DFT results

SiC in Pbam, carriers: holes | PBEsol, with HSE06's band energies | hole mobility along the highest-mobility axis (full matrix elements) 540 cm²/(V s) | weighted hole mobility μ(m*_DOS/m_e)^(3/2) 320 cm²/(V s) | hole transport lifetime τ_tr 140 fs | abs(S) at n_h = 10¹⁸ cm⁻³ (same model) 450 μV/K | acoustic scattering fraction of the p-type resistivity ρ_ac/ρ (nearest 5%) 35 % | valence-band DOS mass m*_DOS based on HSE06 band energies 1.10 m_e
Be5 Cd1 Se6 in Cm, no. 8, carriers: holes | PBEsol, with HSE06's band energies | hole mobility along the highest-mobility axis (full matrix elements) 240 cm²/(V s) | weighted hole mobility μ(m*_DOS/m_e)^(3/2) 67 cm²/(V s) | hole transport lifetime τ_tr 48 fs | abs(S) at n_h = 10¹⁸ cm⁻³ (same model) 400 μV/K | acoustic scattering fraction of the p-type resistivity ρ_ac/ρ (nearest 5%) 5 % | valence-band DOS mass m*_DOS based on HSE06 band energies 0.60 m_e